With rVV10, we obtain for Mg2Ni (space group Fm-3m) a mean density of states in a window of roughly ±0.2 eV centred on EF of 0.396 states/eV per atom and an average vF of 7.575 10⁵ m/s.
Calculations on HfRhAgSn (space group F4̄3m) (constrained to the TiRhAgSn lattice) with DFT-r2SCAN yield a mean density of states in a window of roughly ±0.2 eV centred on EF of 0.214 states/eV per atom, an average vF of 3.169 10⁵ m/s, a c11 of 204.9 GPa, a c12 of 215.1 GPa and a c44 of 88.21 GPa.
With PBEsol+SOC, we obtain for Fe₆AlGe (space group P6̄m2) (FM) a mean density of states in a window of roughly ±0.2 eV centred on EF of 0.716 states/eV per atom, a maximum atom-resolved spin moment of 2.100 Bohr magnetons and a maximum magnitude of the site-projected orbital moment of 0.056 Bohr magnetons.
With AM05, we obtain for Co₂Pd₃ (space group C2/m) a mean density of states in a window of roughly ±0.2 eV centred on EF of 1.076 states/eV per atom, a spin polarization near the Fermi level of -77.93 % and a maximum atom-resolved spin moment of 1.944 Bohr magnetons.
Calculations on rutile molybdenum(IV) oxide (space group P4₂/mnm) with DFT-PBEsol (remark: doubtful: the cells may differ in a second way, such as a distortion that only some of them made, so their differences needn't come from the stated change) yield a mean density of states in a window of roughly ±0.2 eV centred on EF of 0.537 states/eV per atom, a spin polarization near the Fermi level of 36.27 % and a maximum atom-resolved spin moment of 1.659 Bohr magnetons.
Calculations on RuIrCo (space group Pmm2) with r²SCAN-L yield a mean density of states in a window of roughly ±0.2 eV centred on EF of 1.260 states/eV per atom, a spin polarization near the Fermi level of -8.15 % and a maximum atom-resolved spin moment of 1.441 Bohr magnetons.
Calculations on SrZnSn2 (space group Cmcm) with DFT-PBEsol yield a mean density of states in a window of roughly ±0.2 eV centred on EF of 0.272 states/eV per atom.
With DFT-PBEsol, we obtain for PrTiGe (space group P4/nmm) (biaxial ε∥ = +0.8%, (100) plane) (remark: doubtful) a mean density of states in a window of roughly ±0.2 eV centred on EF of 3.445 states/eV per atom and a spin polarization near the Fermi level of 70.13 %.
Calculations on ErNiSb (space group F4̄3m) (constrained to the ErNiBi lattice) with DFT (LDA) yield a mean density of states in a window of roughly ±0.2 eV centred on EF of 3.687 states/eV per atom, an average vF of 0.489 10⁵ m/s, a spin polarization near the Fermi level of -92.58 % and a maximum atom-resolved spin moment of 2.559 Bohr magnetons.
Calculations on Zr₅Te₄ (space group I4/m) (biaxial ε∥ = -1.6%, (001) plane) with OFR2 yield a mean density of states in a window of roughly ±0.2 eV centred on EF of 0.588 states/eV per atom.
Calculations on Ca₃RhCu (space group P2₁/m) with DFT-r2SCAN (remark: doubtful) yield a mean density of states in a window of roughly ±0.2 eV centred on EF of 0.350 states/eV per atom.
Calculations on SrAu2GaAl (space group I-4m2) with OFR2 yield a mean density of states in a window of roughly ±0.2 eV centred on EF of 0.480 states/eV per atom.
With PBEsol+SOC, we obtain for Co4CdIn3 (space group P4/mmm) a mean density of states in a window of roughly ±0.2 eV centred on EF of 0.643 states/eV per atom.
Calculations on NiGaGe2O6 (space group R3) with DFT-PBEsol yield a mean density of states in a window of roughly ±0.2 eV centred on EF of 0.382 states/eV per atom, a spin polarization near the Fermi level of -79.68 % and a maximum atom-resolved spin moment of 1.325 Bohr magnetons.
Calculations on Hf₂C (space group P3̄m1) with DFT-PBEsol yield a mean density of states in a window of roughly ±0.2 eV centred on EF of 0.653 states/eV per atom, an average vF of 3.354 10⁵ m/s, a Voigt–Reuss–Hill shear modulus of 70.03 GPa, an E_VRH of 180.4 GPa, a c11 of 324.6 GPa and a c12 of 52.74 GPa.
With DFT-PBEsol, we obtain for In₂AlAs₃ (space group I4/mmm) (constrained to the In₂GaAs₃ lattice) a mean density of states in a window of roughly ±0.2 eV centred on EF of 0.506 states/eV per atom.
With SCAN+rVV10, we obtain for YAg (space group Cmcm) a mean density of states in a window of roughly ±0.2 eV centred on EF of 0.789 states/eV per atom and an average vF of 3.657 10⁵ m/s.
Calculations on Sc₂CuAl₃ (space group P3m1) with DFT (LDA) yield a mean density of states in a window of roughly ±0.2 eV centred on EF of 0.613 states/eV per atom.
With DFT-PBEsol, we obtain for Nb₂TaVGe₂ (space group Immm) a mean density of states in a window of roughly ±0.2 eV centred on EF of 0.634 states/eV per atom.
With DFT-r2SCAN, we obtain for Ni₄Au₃In₃ (space group P2/m) a mean density of states in a window of roughly ±0.2 eV centred on EF of 0.526 states/eV per atom, a Voigt–Reuss–Hill shear modulus of 37.07 GPa, an E_VRH of 101.5 GPa, a polycrystalline Poisson's ratio ν (Hill average) of 0.369, a longitudinal sound speed in the polycrystalline material of 3.906 km/s and a S-wave velocity of the polycrystalline material of 1.782 km/s.
Calculations on iron diboride (space group P6/mmm) (constrained to the AlB₂ lattice) with AM05 yield a mean density of states in a window of roughly ±0.2 eV centred on EF of 0.728 states/eV per atom, an average vF of 2.956 10⁵ m/s, a spin polarization near the Fermi level of -2.25 % and a maximum atom-resolved spin moment of 2.568 Bohr magnetons.
Calculations on Nb₂CSe₂ (space group R3̄m) (biaxial ε∥ = +1%, (0001) plane) with r²SCAN+D3(BJ) (remark: doubtful: the average over energy may be far from the value at the Fermi level itself, and can even change the other way) yield a mean density of states in a window of roughly ±0.2 eV centred on EF of 0.230 states/eV per atom.
Calculations on La₂InSi₂ (space group C2/m) with DFT-PBEsol yield a mean density of states in a window of roughly ±0.2 eV centred on EF of 0.475 states/eV per atom.
Calculations on VWAl (space group P3m1) with DFT-r2SCAN yield a mean density of states in a window of roughly ±0.2 eV centred on EF of 0.355 states/eV per atom and an average vF of 4.656 10⁵ m/s.